Computed values

Within GGA-PBEsol, Ge$_{\mathrm{Si}}^{×}$ (site 1 of 6) in ordered Sn$_{0.5}$Si$_{1.5}$GeC [P3m1] (relative to the pure elements, supercell of 48 atoms) is found to have a defect formation enthalpy ΔH$_f$ of 0.5 eV.